[HSE06] MgZn2WP4 [I-42m]: calculated band gap = 0.00 eV
[revPBE0] Cs₃RbPd₂Te₄ [#5], pressure: 4 GPa: calculated band gap = 1.84 eV